First-principles data

## ZrTiSi2 (Pmn21)
r2SCAN results
remark: doubtful: it includes the strain energy of another functional's geometry
enthalpy of formation: -0.87 eV atom⁻¹

## Cs2PtC2 (P-3m1)
PET-MAD-S 1.6 (machine-learned potential) results
enthalpy of formation: -0.20 eV atom⁻¹

## stannic sulfide, 2D form, bilayer, 0° twist, S atop S
LDA results
calculated minimum vertical band gap: 1.679 eV

## SnMgSiGeN4 (Cm), (1+1) SL
PET-OMAD-S (machine-learned potential) results
Γ-point frequency of the computational cell's topmost phonon branch: 913.3 cm⁻¹

## Ge2SbScSe5, sheet
HSE03 results
remark: doubtful
EA: 4.10 eV

## NiPdGe2 (P21/m), (1+1) SL
vdW-DF-cx results
calculated VBM–CBM gap: 0.00 eV

## MnFeNi (I4mm)
PBEsol results
remark: doubtful
mass density: 9.015 g/cm^3
average nearest-neighbor distance: 2.427 Å
lattice constant a: 2.427 Å
c lattice constant: 10.60 Å
mean bond length at the Ni site for 8-fold coordination: 2.453 Å

## hafnium(IV) sulfide, 2D form, parallel bilayer, S-on-Hf stacking
GLLB-SC results
calculated minimum vertical band gap: 3.104 eV